Calculated properties

- HfTiB2 (Pmn21), (100) surface, 4.7 Å film: GGA-PBEsol D(E) averaged from about 0.2 eV below to about 0.2 eV above E$_F$ 0.842 states/eV per atom
- tetrataenite (FeNi), (101) surface plane, 10.3 Å slab: GGA-PBE D(E) averaged from about 0.2 eV below to about 0.2 eV above E$_F$ 0.890 states/eV per atom, spin polarization around the Fermi energy -62.95 %, maximum local spin moment 2.806 μB
- CrTaTe4 (Pmn2_1, #31), freestanding sheet, 1 layer: LDA D(E) averaged from about 0.2 eV below to about 0.2 eV above E$_F$ 0.321 states/eV per atom, spin polarization around the Fermi energy -29.76 %, maximum local spin moment 2.878 μB
- Zr2TiNbN4 (C2/m), (010) surface, 6.3 Å film: GGA-PBE D(E) averaged from about 0.2 eV below to about 0.2 eV above E$_F$ 0.513 states/eV per atom
- cubic In (#229), (111) surface plane, 4.3 Å slab: LDA (remark: doubtful) D(E) averaged from about 0.2 eV below to about 0.2 eV above E$_F$ 0.384 states/eV per atom
- orthorhombic Ta$_2$C (#60), (001) surface plane, 10.7 Å slab: GGA-PBEsol D(E) averaged from about 0.2 eV below to about 0.2 eV above E$_F$ 0.509 states/eV per atom
- TaNbN2 (P-3m1), (10-10) surface, 7.5 Å film: GGA-PBE D(E) averaged from about 0.2 eV below to about 0.2 eV above E$_F$ 0.456 states/eV per atom
- tetragonal NbTiC$_2$ (#123), (110) surface plane, 8.8 Å slab: GGA-PBE D(E) averaged from about 0.2 eV below to about 0.2 eV above E$_F$ 0.232 states/eV per atom
- NiTh, slab cut parallel to the (100) plane, around 14 angstroms thick, outermost thorium swapped out for lanthanum: r²SCAN D(E) averaged from about 0.2 eV below to about 0.2 eV above E$_F$ 1.025 states/eV per atom
- cubic Pt (#225), (111) surface plane, 20.6 Å slab: PBE+rVV10L D(E) averaged from about 0.2 eV below to about 0.2 eV above E$_F$ 1.946 states/eV per atom
- europium iron arsenide (EuFe2As2) (No. 139), (101) facet, 11.0 Å film: r²SCAN D(E) averaged from about 0.2 eV below to about 0.2 eV above E$_F$ 0.876 states/eV per atom, spin polarization around the Fermi energy 14.28 %, maximum local spin moment 6.724 μB
- 2H-TaS2 (P63/mmc): LDA D(E) averaged from about 0.2 eV below to about 0.2 eV above E$_F$ 0.764 states/eV per atom